First-principles data

otherwise H-saturated Si(110) surface, band of the symmetric N-H stretch of NH2 bonded to Si (one mode per cell) at the reacting site after the step NH3(g) → NH2* + H* (at two bonded surface atoms (bare Si and bare Si)), 1.3 nm² cell; rev-vdW-DF2 (remark: not checked against measurements; the product may have lower forms); absolute IR intensity A per cell (E-field perpendicular to the surface): 1.4 km/mol